Simulation summary

When bromine trapped by the titanium vacancy in Al3Ti (I4/mmm) (3 Ti and 9 Al neighbouring Br, after migration of one Al from its own sublattice to that of Ti) is calculated with DFT-r2SCAN, the Br Bader charge is -1.01 e and the bromine atomic volume V from Bader partitioning is 21.3 Å^3.
We ran r²SCAN on r²SCAN+rVV10 geometries on a Br atom (bonded to Si) of intact adsorbed SiBr4 on clean Ir(111) surface (0.98 nm⁻² coverage) (remark: at best metastable, as a reacted form is lower; a charge-transfer final state, so the main line may lie higher) and found that its Bader charge of Br with the core hole (hole charge included) is -0.01 e and its change in adsorbate Bader electron population from the ground state to the core-hole state (overestimates electron transfer) is 0.78.